DFT results

[r2SCAN (VASP)] Au (gold) (space group Fm-3m), Te solute atom at an Au lattice site, coherent TB on (111),: relaxation volume (far from the fault) = 9.5 Å³
[rev-vdW-DF2] HCOOH adsorbed on Ru(10-15) precovered with 5.9 C2H5 per nm², 1.35 nm² cell (remark: the layer rearranges into a higher form than its reference, and a lower one may exist; the layer has a lower arrangement that the search missed; the search may have missed a lower arrangement of the layer): net Bader charge on the adsorbate = -0.10 e, work function change on adsorption = -0.29 eV, highest harmonic wavenumber of the adsorbate = 3009 cm-1
[RPBE] in-plane Al diffusion at the Rh(111)/TiN(111) coincidence interface (Ti-terminated TiN), 16:13 heterointerface supercell, azimuthal angle 13.9°, misfit strain of -0.4% and -0.4% accommodated in TiN (remark: the same calculation in r2SCAN missed its lab check; an idealized interface; metastable, as the host can rebuild around the defect): segregation energy from its most stable site in bulk Rh (negative if bound) = -0.01 eV
[PBEsol ΔSCF on r2SCAN geometries] α-alumina (space group R-3c), defect pair of substitutional La on the Al site and the O self-interstitial, charge -2, atom: Al with 6 O at 1.86 to 1.92 Å, 3.3 Å from the defect (remark: such values missed their lab check, which had only other elements): core-level Al 2p binding-energy shift (relative to the perfect crystal) = -0.93 eV